EBCHDRu/NH3 thermal ALD process for Ru on Ru(10-11), doses: 10 Pa for 2 s then 100 Pa for 10 s, with 5 s purges, PhEt: ethylbenzene, chd: 1,3-cyclohexadiene
functional: a mean-field microkinetic model on rev-vdW-DF2 (worse than guessing on published processes)
remark: this model missed its lab check; the model has no sink for the precursor's carbon, so any that stays limits growth; no growth of Ru, with solid C favoured; that may be false, as this functional puts deposition too far uphill
net Ru growth per cycle (100 °C): 0.00 atoms/nm²
net Ru growth per cycle (200 °C): 0.00 atoms/nm²
net Ru growth per cycle (300 °C): 0.00 atoms/nm²